half-Heusler TiPtGe (F-43m)
functional: r²SCAN
calculated E_gap: 1.09 eV

MgCd3S4 (P-43m)
functional: the RPA on the volume (on r2SCAN's orbitals)
V_0 (RPA): 24.27 Å^3/atom

Se5 Te1 (C2, No. 5)
functional: G0W0 with spin-orbit coupling
calculated E_gap: 1.33 eV

Mo1 N2 Zn1 (P6_3mc, No. 186), (10-10) surface plane
functional: r²SCAN
work function φ: 4.81 eV

α-silicon nitride (P31c, No. 159)
functional: r2SCAN+rVV10
magnetization M: 0.00 μB per atom

In1 O1 Ti3 (Cmcm, No. 63)
functional: r²SCAN
calculated E_gap: 0.00 eV

AgPdO2 (P2/m)
functional: r2SCAN+rVV10
mass per unit volume: 7.90 g cm⁻³
E_hull (compound itself excluded from the hull): 8 meV/atom
cohesive energy E_c: 3.77 eV per atom

alpha-quartz beryllium fluoride
functional: r²SCAN
shear modulus: 25 GPa
E-modulus: 56 GPa

Ca1 Sb2 Zn2 (P-3m1, No. 164)
functional: r²SCAN
mass per unit volume: 5.40 g cm⁻³
E_hull (compound itself excluded from the hull): -43 meV/atom

B1 Ca1 Fe1 (P4/nmm, No. 129)
functional: r2SCAN+rVV10
formation enthalpy: -0.14 eV per atom

C1 Zn1 Zr2 (Cmcm, No. 63), (010) surface plane
functional: r²SCAN
surface energy per unit area: 1.61 J/m^2

Fe6 Ge4 Li1 (R-3m, No. 166)
functional: r²SCAN
maximum atomic magnetic moment μ_max: 2.58 Bohr magnetons
μ_0M_s: 0.00 T
abs((N_↑ − N_↓)/(N_↑ + N_↓)) at E_F: 0.00 %
lowest energy among non-FM spin configurations, referenced to FM: -30 meV per magnetic atom

Ga4GeS4 (Pa-3)
functional: HISS
calculated bandgap energy E_g from HISS: 3.32 eV
offset of the lowest direct gap above the band gap calculated with HISS: 0.00 eV

Co1 Si1 Ti1 (Pnma, No. 62), without spin polarization
functional: r²SCAN
atomic volume: 12.8 Å^3/atom

Au1 Sc2 (Pnma, No. 62)
functional: r²SCAN
atomic volume: 21.3 Å^3/atom

Sr3BiN (Pm-3m), (110) surface
functional: r²SCAN
surface energy per unit area: 0.74 J/m^2

Ba1 Ge1 N2 (Cmce, No. 64)
functional: AFQMC on cohesion (against r2SCAN)
ΔE_coh (AFQMC − DFT): 0.02 eV per atom

Cl6 Li3 Sc1 (C2, No. 5)
functional: r²SCAN
shear modulus: 14 GPa
E-modulus: 34 GPa

praseodymium chromate(V) (PrCrO4) (I4_1/amd, No. 141)
functional: r2SCAN+U
remark: 4f moments left out
magnetization M: 0.00 μB per atom

Ge1 Sm1 Ti1 (I4/mmm, No. 139)
functional: r²SCAN
mass per unit volume: 6.80 g cm⁻³
DOS at the Fermi level: 0.41 per eV per atom

Ca3 Fe1 O6 (R-3, No. 148)
functional: r²SCAN
formation enthalpy: -2.34 eV per atom

Ba2 Bi3 Pa1 (Fddd, No. 70)
functional: r²SCAN
volumetric strain ΔV/V_0 due to filling with N: 0.0 %
avg. E_bind per interstitial N atom: 1.31 eV
energy above the convex hull of competing phases when fully loaded with nitrogen: 276 meV/atom

Co3 Ni13 (Amm2, No. 38)
functional: r²SCAN
atomic volume: 10.6 Å^3/atom

Cu1 Gd3 O6 (P-1, No. 2)
functional: r2SCAN+U
bulk modulus B: 137 GPa